Simulation summary

ZrPtSe<sub>4</sub>, sheet / MACE-MPA-0 (machine-learned potential) / formation energy: -0.73 eV/atom
Heusler VCo<sub>2</sub>Si / DFT (PBE) / density of states within about 0.2 eV of the Fermi level: 0.922 states/eV per atom / mean Fermi velocity: 2.046 10⁵ m/s / spin polarisation near the Fermi level: 35.08 % / largest spin moment on one atom: 1.024 μB
InNaSe<sub>2</sub> (R-3m, no. 166), ε_[1-100] = +2.4%, uniaxial / PET-OMat-S+D3(BJ) (machine-learned potential) (remark: without LO-TO splitting) / highest zone-center phonon frequency: 202 cm-1
L10 CuNi / EAM (force field) / shear modulus (Hill average): 74.54 GPa / Young's modulus (Hill average): 190.9 GPa / elastic constant C11: 270.2 GPa / elastic constant C12: 52.91 GPa / elastic constant C13: 115.8 GPa / elastic constant C33: 198.2 GPa; vs experiment: Cu0.5Ni0.5 (alloy, Fm-3m): Young's modulus 200 GPa (film, homogeneous annealed foil, (111) texture, in-plane, microtensile test)
Ga<sub>2</sub>AlLi<sub>3</sub>S<sub>3</sub>Se<sub>3</sub> (Cm, no. 8) / DFT (r2SCAN) / computed band gap: 1.20 eV
half-Heusler FeVSb, in the NbFeSb lattice / LDA (VWN) (remark: doubtful: the gap is so narrow that the bands may be inverted) / hole mass (harmonic mean over directions): 1.149 m_e
Cr<sub>2</sub>Hf<sub>4</sub>CN (P-3m1, no. 164) / PET-OMat-S (machine-learned potential) / shear modulus (Hill average): 71.62 GPa / Young's modulus (Hill average): 187.0 GPa / elastic constant C11: 276.4 GPa / elastic constant C12: 119.9 GPa / elastic constant C13: 98.48 GPa / elastic constant C33: 259.2 GPa
zincblende germanium carbide (F-43m, no. 216), ε_[111] = +3.6%, uniaxial / PET-OMAD-S (machine-learned potential) / lowest optical phonon at the zone centre (negative if imaginary): 609.3 cm⁻¹